Crystal, Theory, Remark, Result
NbSe2 contact to 1L GeS, r2SCAN+rVV10 with HSE06 band edges, "this method failed a lab check: a barrier's change between two contacts, against spectra", n-type Schottky barrier height 2.13 eV; p-type Schottky barrier height 0.265 eV
2D heterostructure InOBr/GeSe, r2SCAN+rVV10 with HSE06 band edges, -, E_c(InOBr) - E_c(GeSe) -1.12 eV
Sb2Te2Se(0001) (R-3m)/ZrO2(111) (Fm-3m) heterointerface, r2SCAN+rVV10 with HSE06 band edges, -, E_v(Sb2Te2Se) - E_v(ZrO2) 3.19 eV; E_c(Sb2Te2Se) - E_c(ZrO2) -1.60 eV
"Bi2Te2Se(0001) (R-3m)/InP(111)A (F-43m) heterointerface, fit 2", r2SCAN+rVV10 with HSE06 band edges, -, E_v(Bi2Te2Se) - E_v(InP) -0.817 eV; E_c(Bi2Te2Se) - E_c(InP) -1.90 eV
BiFeO3(11-20) (R3c)/AlSb(110) (F-43m) heterointerface, r2SCAN+rVV10 with HSE06 band edges, -, E_v(BiFeO3) - E_v(AlSb) -2.26 eV; E_c(BiFeO3) - E_c(AlSb) -0.432 eV
MoSSe on MoSe2, r2SCAN+rVV10 with HSE06 band edges, -, E_c(MoSSe) - E_c(MoSe2) 0.175 eV
P-3m1 PtSe2(0001) on P42/nmc ZrO2(101), r2SCAN+rVV10 with HSE06 band edges, this method failed a lab check: a barrier's change between two metals on one substrate, n-type Schottky barrier height 2.83 eV; p-type Schottky barrier height 2.86 eV
V2AlC(0001) (P63/mmc)/BiVO4(001) (Pbcn) stack, r2SCAN+rVV10 with HSE06 band edges, this method failed a lab check: a barrier's change between two metals on one substrate, n-type Schottky barrier height 0.846 eV; p-type Schottky barrier height 2.70 eV
Os(0001)–SrHfO3(001) interface, r2SCAN+rVV10 with HSE06 band edges, -, n-type Schottky barrier height 2.16 eV
AlN(11-20) (P63mc)/Ca3BN3(110) (P4/mmm) interface, r2SCAN+rVV10, -, work of separation per unit area 1.84 J m⁻²; d_min (film–substrate) 1.99 Å; interface dipole potential 2.72 eV
Pb(100) (Fm-3m)/Au(111) (Fm-3m) interface, r2SCAN+rVV10, -, work of separation per unit area 1.67 J m⁻²; d_min (film–substrate) 2.87 Å; work function difference (Pb minus Au) -1.44 eV
"P6/mmm TaB2(0001) on Fm-3m Pt(111), fit 4", r2SCAN+rVV10, -, work of separation per unit area 6.12 J m⁻²; d_min (film–substrate) 2.49 Å; work function difference (TaB2 minus Pt) -0.955 eV
ZrRu(110) (Pm-3m)/YScO3(001) (Pnma) stack, r2SCAN+rVV10 with HSE06 band edges, this method failed a lab check: a barrier's change between two metals on one substrate, n-type Schottky barrier height 2.57 eV; p-type Schottky barrier height 3.73 eV
Pmmn Cu3Al(001) on R-3c IrF3(0001), r2SCAN+rVV10 with HSE06 band edges, this method failed a lab check: a barrier's change between two metals on one substrate, n-type Schottky barrier height 1.73 eV; p-type Schottky barrier height 1.50 eV
LiGa(100) (Fd-3m)/HfGeO4(001) (I41/a) stack, r2SCAN+rVV10 with HSE06 band edges, this method failed a lab check: a barrier's change between two metals on one substrate, n-type Schottky barrier height 1.20 eV; p-type Schottky barrier height 5.04 eV
MgSe(100) (Fm-3m)/TaON(111) (P21/c) heterointerface, r2SCAN+rVV10 with HSE06 band edges, -, E_v(MgSe) - E_v(TaON) 1.47 eV; E_c(MgSe) - E_c(TaON) 0.932 eV
Al0.9Ho0.1O1.29N0.14/GaN stack, dielectric-dependent PBE0, a learned potential made the glass; 4f levels left out, computed band gap of the dielectric 6.32 eV
arsenene on InSe, r2SCAN+rVV10 with HSE06 band edges, this method failed a lab check: barrier for holes, E_v(InSe) - E_v(arsenene) -0.727 eV
Pb3Tc/HfO2 interface, r2SCAN, a learned potential made the glass; this method failed a lab check: effective work function on HfO₂, metal gate effective work function 4.09 eV
NbAu2(11-20) (P6/mmm)/BaSnO3(100) (Pm-3m) interface, r2SCAN+rVV10, -, d_min (film–substrate) 1.87 Å; interface dipole potential 0.818 eV
V(100) contact to 1L α-In2Se3 (octahedral In down), r2SCAN+rVV10, the sheet didn't stay whole, work per unit area to rigidly separate the interface 6.49 J m⁻²; height of the monolayer above the substrate surface 1.42 Å; work function Φ of the contact 4.07 eV; vacuum level (VL) shift due to the added sheet 0.192 eV
Pt(110) (Fm-3m)/Ca3SiO(100) (Pnma) interface, r2SCAN+rVV10, -, d_min (film–substrate) 2.30 Å; interface dipole potential 3.63 eV
C2/m Ga2O3(100) on P3121 Te(10-10), r2SCAN+rVV10 with HSE06 band edges, -, E_v(Ga2O3) - E_v(Te) -3.53 eV; E_c(Ga2O3) - E_c(Te) 0.225 eV
TaIr3(100) (Pm-3m)/Au(100) (Fm-3m) interface, r2SCAN+rVV10, -, work of separation per unit area 4.15 J m⁻²; d_min (film–substrate) 2.70 Å; work function difference (TaIr3 minus Au) 0.00170 eV
Au(110) (Fm-3m)/AgAlSe2(101) (I-42d) interface, r2SCAN+rVV10, this method failed a lab check: work of separation, work of separation per unit area 1.28 J m⁻²
Si3N4(10-10) (P31c)/ZnSe(110) (F-43m) interface, r2SCAN+rVV10, -, work of separation per unit area 1.27 J m⁻²; d_min (film–substrate) 2.00 Å; interface dipole potential -0.609 eV
Pt in the Al matrix (T = 650 K), r2SCAN, -, grain boundary segregation free energy -0.588 eV; grain boundary segregation energy for the lowest-energy site -0.788 eV; solute relaxation volume -4.76 Å^3
SnF3(100) (Fm-3m)/BaO2(001) (I4/mmm) heterointerface, r2SCAN+rVV10 with HSE06 band edges, -, E_v(SnF3) - E_v(BaO2) -2.01 eV; E_c(SnF3) - E_c(BaO2) -1.89 eV
2D heterostructure WTeSe/Mo0.25W0.75S2, r2SCAN+rVV10, -, E_bind 17.7 meV/Å^2; vdW gap width 3.49 Å; interface dipole energy -0.0107 eV
"Fm-3m Al(111) on Pmmn Cu3Al(001), fit 3", r2SCAN+rVV10, -, work of separation per unit area 2.45 J m⁻²; d_min (film–substrate) 2.39 Å; work function difference (Al minus Cu3Al) -0.794 eV
"Ti3AlN(100) (Pm-3m)/Li2Te(111) (Fm-3m) interface, fit 2", r2SCAN+rVV10, this method failed a lab check: work of separation, work of separation per unit area 0.820 J m⁻²
"AlAs0.0625Sb0.9375/GaSb heterojunction, coherently strained to (001)-oriented GaSb", HSE06 with spin–orbit coupling, -, E_c(GaSb) - E_c(AlAs0.0625Sb0.9375) -0.419 eV; E_v(AlAs0.0625Sb0.9375) - E_v(GaSb) -0.493 eV; computed E_g(AlAs0.0625Sb0.9375) 1.50 eV; computed E_g(GaSb) 0.589 eV